First-principles data

According to HSE06, NaSr2Fe2N3 (C2/c) has a net magnetic moment of 0.00 μB per atom.
According to PBEsol, RuCo2CuAl4 (I4/mmm) (-0.75% (001) biaxial strain) has a density of states within about 0.2 eV of the Fermi level of 0.332 states/eV per atom, an energy relative to the unstrained cell of 0.963 meV/atom and a mean in-plane stress, positive in tension of -1.778 GPa.
According to EAM (force field), PtTi4Al5 (P4/m) (uniaxial strain ∥ [001]: -1.2%) (remark: doubtful: it relaxed to a cell whose proportions differ from the given one's by over 8%) has a volume of 17.2 Å³ per atom.
According to r2SCAN, Cu3Au-type PtCu3 (+2% (110) biaxial strain) has a volume of 12.8 Å³ per atom.